{"compound": "Sn3AsTe2", "space_group": "C2/m", "system": "(001) surface, 6.6-Å-thick slab", "method": "DFT-LDA", "D(E) averaged from about 0.2 eV below to about 0.2 eV above E_F [states/eV per atom]": 0.426}